{"compound": "LaAuSb₂", "space_group": "#129", "method": "r2SCAN+rVV10", "field gradient Vzz (Au) [×10²¹ V/m²]": -3.48, "field gradient's asymmetry (Au)": 0.00, "quadrupole coupling size (Au) [MHz]": 46.0, "highest NQR line (Au) [MHz]": 23.0}
{"compound": "V₄Mo₃Pt", "space_group": "#123", "method": "DFT (r2SCAN)", "field gradient Vzz (Pt) [×10²¹ V/m²]": 0.99, "field gradient's asymmetry (Pt)": 0.00}
{"compound": "Ba₃Au₂Al₃", "space_group": "#63", "method": "DFT (r2SCAN)", "field gradient Vzz (Au) [×10²¹ V/m²]": 25.0, "field gradient's asymmetry (Au)": 0.54, "quadrupole coupling size (Au) [MHz]": 331, "highest NQR line (Au) [MHz]": 173}
{"compound": "Pt2ZnIn2", "space_group": "Immm", "method": "DFT (r2SCAN)", "field gradient Vzz (Pt) [×10²¹ V/m²]": -20.2, "field gradient's asymmetry (Pt)": 0.16}
{"compound": "Mg₂Pt₄Cu₂B", "space_group": "#139", "method": "DFT (r2SCAN)", "field gradient Vzz (Pt) [×10²¹ V/m²]": 15.7, "field gradient's asymmetry (Pt)": 0.50}
{"compound": "HfPt6Sb", "space_group": "P4/mmm", "method": "DFT (r2SCAN)", "field gradient Vzz (Hf) [×10²¹ V/m²]": -1.35, "quadrupole coupling size (Hf) [MHz]": 110, "highest NQR line (Hf) [MHz]": 23.5}
{"compound": "Sr2Pt2Si", "space_group": "C2/c", "method": "DFT (r2SCAN)", "field gradient Vzz (Pt) [×10²¹ V/m²]": 38.8, "field gradient's asymmetry (Pt)": 0.41}
{"compound": "Sr₂SnIrO₆", "space_group": "#14", "method": "DFT (r2SCAN)", "field gradient Vzz (Ir) [×10²¹ V/m²]": -28.3, "field gradient's asymmetry (Ir)": 0.33, "quadrupole coupling size (Ir) [MHz]": 559, "highest NQR line (Ir) [MHz]": 285}